formula	symmetry	system	functional	remark	result
antipolar Pbca-Hf0.75Zr0.25O2 with 3.12% of the host cations replaced by silicon	-	stress-free, one quasi-random Hf23Zr8SiO64 cell	PBEsol	not checked against measurements	total energy relative to the ferroelectric orthorhombic phase (Pca21) -3.4 meV per formula unit
beta-Ga2O3	C2/m	Ca on Ga's site next to Ti on Ga's site, charge +1, spin 1/2, on the Ga site with 6 O at a mean 2.00 Å and the Ga site with 6 O at a mean 2.00 Å, about C1 symmetry, nucleus: Ti with 6 O at 1.81 to 2.11 Å, part of the defect, 5.12 Å from the atom with the most spin	PBEsol on HSE06 geometries	-	integrated spin magnetization in the atom's Voronoi volume 0.000 electrons
the reactant complex of the gas-phase insertion Pt(CH3)2(CO)2 + SiF2 → Pt(SiF2CH3)(CH3)(CO)2	-	singlet	ωB97M-V//ωB97X-D3(BJ)	not checked against measurements	enthalpy at 298 K with respect to the infinitely separated reactants -33.4 kJ mol⁻¹
the reaction SiH4* + Cl* → SiH3* + HCl* on Ir(111) precovered with 7.8 Cl per nm²	-	1.03 nm² cell	harmonic transition-state theory on rev-vdW-DF2	this method missed its lab check on clean surfaces' barriers; a pose with a barely broken bond is lower; an adsorbed state may be short-lived; only a state on top of the layer, and a chemisorbed one may have been missed; it may split as it lands; the search may have missed a lower arrangement of the layer; only an estimate, as no saddle converged	common logarithm of the rate constant of the forward reaction in s⁻¹ per site, at 200 °C and unit coverages 13.0; common logarithm of the rate constant of the forward reaction in s⁻¹ per site, at 300 °C and unit coverages 13.1; common logarithm of the rate constant of the forward reaction in s⁻¹ per site, at 400 °C and unit coverages 13.1
4H-SiC (P63mc) with Be on 1.56% of the C sites (7.6×10²⁰ cm⁻³)	-	periodic array of neutral dopants, site beside 4 Si (quasi-cubic), at the undoped r2SCAN lattice, site symmetry 3m, no spin-orbit coupling	LAK on r²SCAN geometries	not checked against measurements; another form is close in energy, and other methods may prefer it	band velocity ratio to the undoped crystal, valence band, unfolded from the dopant superlattice, at the one-hole-per-dopant level 0.94; unfolded VB spectral weight retention at the one-hole-per-dopant level 77 %; share of the band on Be in the valence band at the level that one hole per dopant would reach 0.6 %; original-atom share of the valence band before doping at the one-hole-per-dopant level 1.1 %
amorphous oxide of In and Ga in the atomic ratio 3:1	-	O atom (bonded to 2 In and 1 Ga; 3.89 Å from the defect) at interstitial H (charge -1; as a hydroxyl; nearest metals In at 2.4 Å, Ga at 2.6 Å, In at 2.6 Å, In at 2.7 Å and In at 2.8 Å)	LAK on r²SCAN geometries	such values missed their lab check; a learned potential made the glass; it may ionize in a larger cell; metals trap two of the electrons, and in HSE06 such forms are almost never as stable as charge +1	nuclear quadrupole coupling constant C_Q of ¹⁷O 3.51 MHz
monoclinic hafnium(IV) oxide	-	vacancy on the O sublattice next to a H interstitial defect (V(O)–H(i)), on the O site with 3 Hf neighbours at a mean 2.08 Å, net spin 0 μB at charge +1 and 1 μB at charge 0	DD-r²SCAN	one charge is never the lowest (negative U); such values missed their lab check	E_abs for electron photoemission to the conduction band from q = 0 (vertical) 1.81 eV
amorphous InGaZnO4 surface model (OH coverage = 6.9 nm⁻²)	-	band of the torsion of OH bonded to Ga (one mode per cell) at the reacting site after the step O-HfCl3* + H2O → O-HfCl2(OH)* + HCl (earlier: HfCl4 binds at O-H and loses Cl as HCl), 1.2 nm² cell	PBEsol	not checked against measurements; one small patch, and a learned potential made the glass; other bonds also changed, which the equation doesn't show; the product may have lower forms	infrared intensity I⊥ (per cell, field perpendicular to the surface plane) 18 km/mol
clean Si(001)-2×1 at an in-plane strain of −3.0%	-	reaction Bi (adatom) + Si (top layer) → Bi (top layer) + Si (adatom) (an adatom's exchange into the top layer), 2.22 nm² cell	transition-state theory on rev-vdW-DF2//r²SCAN+rVV10	not checked against measurements	log k (base 10, s⁻¹), 400 °C 5.2; log k (base 10, s⁻¹), 600 °C 7.0; log k (base 10, s⁻¹), 800 °C 8.2; log k (base 10, s⁻¹), 1000 °C 9.0
α-cristobalite SiO2(101) with 4.9 single silanols per nm²	-	band of the Si-O stretch of OH bonded to Si (mixed with the motion of the slab's own bonds; one mode per cell) at the reacting site before the step O-HfBr3* + H2S → O-HfBr2(SH)* + HBr (earlier: HfBr4 binds at O-H and loses Br as HBr), 1.6 nm² cell	PBEsol	not checked against measurements; rough, from few k-points	IR intensity per cell summed over both in-plane directions 50 km/mol
amorphous In-Ga-Zn oxide (In:Ga:Zn = 4:2:3)	-	mean spectrum of 8 random O atoms, defect-free, quenched sample 6, 1 eV broadening, energy scale calibrated to ZnO's measured peak	r²SCAN with half a core hole	such values missed their lab check; a learned potential made the glass	X-ray absorption onset E_onset at the O K edge (0.25 Mb criterion) 531.72 eV; centre of gravity of the oxygen K-edge X-ray absorption spectrum over 528–548 eV 538.83 eV; 1st peak energy in O K-XANES (of 2 peaks) 535.1 eV; energy position of oxygen K-edge XANES peak 2 of 2 537.7 eV
amorphous In-Ga-Zn oxide (In:Ga:Zn = 3:2:1)	-	O atom (bonded to 2 In and 1 Ga; 3.32 Å from the defect) at an O vacancy holding one H (charge -1; as H on metal; the missing O was bonded to 1 In, 1 Ga and 2 Zn; nearest metals Ga at 1.8 Å, Zn at 2.1 Å, In at 2.4 Å, Zn at 2.7 Å and Ga at 3.2 Å)	HSE06 on r²SCAN geometries	such values missed their lab check; a learned potential made the glass; it may ionize in a larger cell; metals trap two of the electrons, and in HSE06 such forms are almost never as stable as charge +1	nuclear quadrupole coupling constant C_Q of ¹⁷O 4.08 MHz